Calculations on Ag2ZrAl in No. 225 with r²SCAN yield a density ρ of 7.72 g/cm3, an energy above the lowest-energy combination of other phases of 111 meV/atom, a cohesive energy of 3.92 eV/atom and an electronic density of states at the Fermi level N(E_F) of 0.33 per eV per atom.

With r2SCAN+U, we obtain for Sr3TiRuO7 in No. 107 a density ρ of 5.57 g/cm3, an energy above the lowest-energy combination of other phases of 4 meV/atom and an electronic density of states at the Fermi level N(E_F) of 0.11 per eV per atom.

Calculations on LaMgCu in No. 189 with r²SCAN yield a density ρ of 5.25 g/cm3, an energy above the lowest-energy combination of other phases of 9 meV/atom, a cohesive energy of 3.34 eV/atom and an electronic density of states at the Fermi level N(E_F) of 0.90 per eV per atom.

With r²SCAN, we obtain for BaBiSb in No. 11 a density ρ of 6.94 g/cm3, an energy above the lowest-energy combination of other phases of -2 meV/atom, a cohesive energy of 3.13 eV/atom and an electronic density of states at the Fermi level N(E_F) of 0.13 per eV per atom.

With r²SCAN, we obtain for Hf3SiC2 in No. 194 a density ρ of 11.21 g/cm3, an energy above the lowest-energy combination of other phases of 58 meV/atom, a cohesive energy of 7.49 eV/atom and an electronic density of states at the Fermi level N(E_F) of 0.27 per eV per atom.

Calculations on Y6CN2 in No. 12 with r2SCAN+rVV10 yield a density ρ of 4.89 g/cm3, an energy above the lowest-energy combination of other phases of 40 meV/atom, a cohesive energy of 5.83 eV/atom and an electronic density of states at the Fermi level N(E_F) of 0.47 per eV per atom.

With r2SCAN+rVV10, we obtain for LaNdSe3 in No. 62 a density ρ of 6.31 g/cm3 and an energy above the lowest-energy combination of other phases of -6 meV/atom.

With r2SCAN+U, we obtain for SrCaMnO4 in I4mm a density ρ of 4.81 g/cm3 and an energy above the lowest-energy combination of other phases of 18 meV/atom.

Calculations on YPdAg in Pnma with r2SCAN+rVV10 yield a density ρ of 8.29 g/cm3, an energy above the lowest-energy combination of other phases of -3 meV/atom, a cohesive energy of 4.62 eV/atom and an electronic density of states at the Fermi level N(E_F) of 0.49 per eV per atom.

With r2SCAN+U, we obtain for Mg2Sn3O8 in No. 186 a density ρ of 5.61 g/cm3 and an energy above the lowest-energy combination of other phases of 67 meV/atom.

Calculations on Be4Te3Se in No. 121 with r2SCAN+rVV10 yield a density ρ of 4.92 g/cm3, an energy above the lowest-energy combination of other phases of 22 meV/atom and a cohesive energy of 3.78 eV/atom.

Calculations on La2MgSnO6 in No. 14 with r²SCAN yield a density ρ of 6.61 g/cm3, an energy above the lowest-energy combination of other phases of -13 meV/atom and a cohesive energy of 6.06 eV/atom.

Calculations on Ta2Mo2C3 in No. 166 with r²SCAN yield a density ρ of 11.86 g/cm3, an energy above the lowest-energy combination of other phases of 18 meV/atom, a cohesive energy of 7.58 eV/atom and an electronic density of states at the Fermi level N(E_F) of 0.30 per eV per atom.

Calculations on MgNi4As2 in P42/mnm with r²SCAN yield a density ρ of 7.30 g/cm3, an energy above the lowest-energy combination of other phases of 11 meV/atom, a cohesive energy of 4.05 eV/atom and an electronic density of states at the Fermi level N(E_F) of 0.50 per eV per atom.

Calculations on TbCrGeO5 in No. 55 with r2SCAN+U yield a density ρ of 6.82 g/cm3 and an energy above the lowest-energy combination of other phases of -21 meV/atom.

With r2SCAN+U, we obtain for AgCu2(O2)(SO4)2 in No. 2 a density ρ of 4.14 g/cm3 and an energy above the lowest-energy combination of other phases of 37 meV/atom.

With r2SCAN+U, we obtain for Li2MnTi3O8 in No. 159 a density ρ of 3.78 g/cm3 and an energy above the lowest-energy combination of other phases of 33 meV/atom.

Calculations on stannite Cu2ZnSiTe4 in I-42m with r2SCAN+rVV10 yield a density ρ of 5.80 g/cm3, an energy above the lowest-energy combination of other phases of 11 meV/atom and a cohesive energy of 3.30 eV/atom. Measurements on it find a density of 5.77 g/cm³ (stannite, 300 K, X-ray).

Calculations on TlTeS in No. 1 with r2SCAN+rVV10 yield a density ρ of 6.68 g/cm3, an energy above the lowest-energy combination of other phases of 32 meV/atom and a cohesive energy of 2.84 eV/atom.

With r²SCAN, we obtain for CeMgPd in No. 189 a density ρ of 6.44 g/cm3 and a cohesive energy of 3.86 eV/atom.

With r²SCAN, we obtain for Mg3RuO6 in No. 148 a density ρ of 4.20 g/cm3, an energy above the lowest-energy combination of other phases of 59 meV/atom, a cohesive energy of 4.96 eV/atom and an electronic density of states at the Fermi level N(E_F) of 0.31 per eV per atom.

Calculations on ThNiSn in No. 216 with r²SCAN yield a density ρ of 9.63 g/cm3, an energy above the lowest-energy combination of other phases of -107 meV/atom and a cohesive energy of 5.35 eV/atom.

Calculations on Li2Zn3F8 in P4332 with r²SCAN yield a density ρ of 4.07 g/cm3, an energy above the lowest-energy combination of other phases of 24 meV/atom and a cohesive energy of 3.87 eV/atom.

Calculations on Sc4Ir7Ge6 in No. 229 with r²SCAN yield a density ρ of 12.05 g/cm3, an energy above the lowest-energy combination of other phases of -109 meV/atom, a cohesive energy of 6.18 eV/atom and an electronic density of states at the Fermi level N(E_F) of 0.38 per eV per atom.

With r²SCAN, we obtain for Sr2Ag5Zn5 in No. 47 a density ρ of 7.24 g/cm3, an energy above the lowest-energy combination of other phases of 17 meV/atom, a cohesive energy of 2.32 eV/atom and an electronic density of states at the Fermi level N(E_F) of 0.39 per eV per atom.

Calculations on PbTi2SnO6 in No. 123 with r²SCAN yield a density ρ of 7.11 g/cm3, an energy above the lowest-energy combination of other phases of 129 meV/atom and a cohesive energy of 5.68 eV/atom.